When the V_N-Si_N complex in beta-Si₃N₄ (P6₃/m) (charge +1, spin 1/2, on the N site with 3 Si at a mean 1.73 Å and the N site with 3 Si at a mean 1.74 Å, about C1 symmetry, nucleus: Si with 4 N at 1.72 to 1.73 Å, 2.9 Å from the atom with the most spin) is calculated with HSE06 hybrid DFT (remark: the isotropic part lacks core polarization), the ²⁹Si Fermi contact term is -24.7 MHz and the axial component b of the ²⁹Si hyperfine tensor (A∥ = a + 2b) is -2.14 MHz.
We ran HSE06 hybrid DFT on the V_Si-Ga_Si complex in Si (charge -1, spin 1, about C3v symmetry, nucleus: Si with 3 Si at 2.37 Å, with the most spin, mean of 3 alike) (remark: the isotropic part lacks core polarization) and found that its ²⁹Si Fermi contact term is -228 MHz and its axial component b of the ²⁹Si hyperfine tensor (A∥ = a + 2b) is -19.2 MHz.
When the V_Si-O_C complex in 3C-SiC (3C polytype, charge +1, spin 3/2, about C3v symmetry, nucleus: Si with 4 C at 1.88 to 1.89 Å, 4.61 Å from the atom with the most spin, mean of 6 alike) is calculated with DD-PBE0 on HSE06 geometries (remark: a state with opposed spins is lower; not HSE06's ground state; the isotropic part lacks core polarization), the ²⁹Si Fermi contact term is -2.20 MHz and the axial component b of the ²⁹Si hyperfine tensor (A∥ = a + 2b) is -0.45 MHz.